{"compound": "PtTe", "space_group": "R-3m", "system": "Ir substituting for Pt, 1 in 14", "method": "MS-B86bl", "near-Fermi-level density of states (DOS, window half-width ≈ 0.4 eV) [states/eV per atom]": 0.455}
{"compound": "intermetallic Ag9ZnAl2", "space_group": "P4/mmm", "system": "Pd dopant on an Ag site (site 3 of 4), 1 of 18 replaced", "method": "HSE06 hybrid DFT", "near-Fermi-level density of states (DOS, window half-width ≈ 0.4 eV) [states/eV per atom]": 0.266}
{"compound": "SrLaSi3", "space_group": "Cmcm", "method": "BLYP", "near-Fermi-level density of states (DOS, window half-width ≈ 0.4 eV) [states/eV per atom]": 0.557}
{"compound": "intermetallic Au6ZnCu", "space_group": "P4/mmm", "method": "PBEsol+D3", "near-Fermi-level density of states (DOS, window half-width ≈ 0.4 eV) [states/eV per atom]": 0.297}
{"compound": "BaRh3Ge2 (barium rhodium germanide)", "space_group": "Imma", "system": "As dopant on a Ge site, 1 of 12 replaced", "method": "HISS", "near-Fermi-level density of states (DOS, window half-width ≈ 0.4 eV) [states/eV per atom]": 0.268}
{"compound": "TiNi3Si4", "space_group": "Pm", "system": "neutral Si vacancy (site 2 of 4), 32-atom cell", "method": "DFT (PBEsol)", "near-Fermi-level density of states (DOS, window half-width ≈ 0.4 eV) [states/eV per atom]": 0.563}
{"compound": "AgCuZnGeTe4", "space_group": "I-4", "system": "Pb dopant on an Ag site, 1 of 4 replaced", "method": "optPBE-vdW", "near-Fermi-level density of states (DOS, window half-width ≈ 0.4 eV) [states/eV per atom]": 0.329}
{"compound": "GeSbTe3", "system": "As dopant on a Ge site in a sheet, As doping level: 25%", "method": "r2SCAN meta-GGA", "remark": "doubtful", "near-Fermi-level density of states (DOS, window half-width ≈ 0.4 eV) [states/eV per atom]": 0.433}
{"compound": "Cu2ZnAlSe4", "space_group": "I-42m", "method": "r2SCAN+SOC", "near-Fermi-level density of states (DOS, window half-width ≈ 0.4 eV) [states/eV per atom]": 0.502}
{"compound": "intermetallic Hg4Ag4Pd", "space_group": "I4/mmm", "method": "OFR2", "near-Fermi-level density of states (DOS, window half-width ≈ 0.4 eV) [states/eV per atom]": 0.302}
{"compound": "Sc2AsO", "space_group": "R-3m", "method": "vdW-DF-cx", "near-Fermi-level density of states (DOS, window half-width ≈ 0.4 eV) [states/eV per atom]": 0.392}
{"compound": "Ta4AlC3", "space_group": "P63/mmc", "system": "P substituting for C (site 2 of 2), 16.7% P", "method": "HSE06 hybrid DFT", "near-Fermi-level density of states (DOS, window half-width ≈ 0.4 eV) [states/eV per atom]": 0.253}
{"compound": "Hf4BN2", "space_group": "Cmcm", "system": "neutral Hf vacancy (next to 2 B and 3 N), 42-atom cell", "method": "HSE06 hybrid DFT", "near-Fermi-level density of states (DOS, window half-width ≈ 0.4 eV) [states/eV per atom]": 0.314}
{"compound": "YCu7O12 (yttrium copper oxide)", "space_group": "Im-3", "system": "neutral vacant Cu site (6-fold site), 40-site supercell", "method": "HSE12", "near-Fermi-level density of states (DOS, window half-width ≈ 0.4 eV) [states/eV per atom]": 0.133}
{"compound": "TiTa2NbC4 (titanium tantalum niobium carbide)", "space_group": "P4/mmm", "system": "neutral antisite Nb on the Ta sublattice, 32-site supercell", "method": "DFT (PBEsol)", "near-Fermi-level density of states (DOS, window half-width ≈ 0.4 eV) [states/eV per atom]": 0.319}
{"compound": "Hf3C2Sn", "space_group": "P63/mmc", "system": "neutral B interstitial, 36-atom cell", "method": "DFT (PBEsol)", "near-Fermi-level density of states (DOS, window half-width ≈ 0.4 eV) [states/eV per atom]": 0.291}